First-principles data

Within DFT-r2SCAN, Si: silicon with 1 B added and 3 Si removed, structure faab14 is found to have an energy from the start of -2.56 eV.